Compound	Symmetry	Case	Functional	Remark	net magnetic moment μ [μ_B/atom]
tetragonal AlFeGe	I4mm, #107	-	PBEsol+SOC	-	0.33
trigonal As2Cu2U	P-3m1, #164	-	LDA+U	-	0.40
monoclinic Ca2O8V3	C2/m, #12	under biaxial strain of +1.5% in the (001) plane, other dimensions fixed	HISS	-	0.23
rhombohedral C2CoO6Pb	R-3m, #166	-	r²SCAN	-	0.30
TaNbCo4	P-3m1	P-3m1 order with 62% unlike pairs	HSE	-	1.53
Hf2VS4Se2	P3m1	-	HSE06+D3(BJ)	-	0.11
rhombohedral SmTe2Tl	R-3m, #166	-	PBEsol+SOC	-	1.30
tetragonal Mn2SmSn2	I4/mmm, #139	-	HSE	-	1.21
L12 TiCo3	Pm-3m	+2.4% uniaxial strain along [111], other dimensions held	GGA-PBEsol	doubtful	0.69
orthorhombic Fe5SiSn2	Cmmm, #65	-	GGA-PBEsol	not the ground state	0.20
tetragonal BiCuFe	P4/nmm, #129	-	PBEsol+SOC	-	0.81
orthorhombic Ba2MnSe4	Fmmm, #69	-1% axial strain in the [100] direction	GGA-PBEsol	not the ground state	0.00